DFT results

* MoO2Cl2 adsorbed on Mo(110) already carrying 16.9 Si adatoms per square nanometre, 1.12 nm² of surface per periodic cell: rev-vdW-DF2 (remark: this method missed its lab check on clean surfaces; the surface itself rearranges; the layer rearranges into a higher form than its reference, and a lower one may exist; a ligand has nearly left the adsorbed molecule; it may split as it lands) change in adsorption energy relative to the clean surface (positive = weaker binding) 3.27 eV
* Rh(CH3C(O)CHC(CH2)O)(C2H4)2 adsorbed on Rh(111) precovered with 15.9 Si per nm², 1.57 nm² of surface per periodic cell: optB88-vdW//rev-vdW-DF2 (remark: the same calculation in rev-vdW-DF2 missed its lab check on clean surfaces; it binds differently on the clean surface) change in adsorption energy relative to the clean surface (positive = weaker binding) 0.35 eV
* H2 adsorbed on Ru(0001) precovered with 6.9 CH3 per nm², 1.02 nm² cell: r2SCAN+rVV10//rev-vdW-DF2 (remark: the same calculation in rev-vdW-DF2 missed its lab check on clean surfaces; it may split as it lands) change in adsorption energy relative to the clean surface (positive = weaker binding) 0.16 eV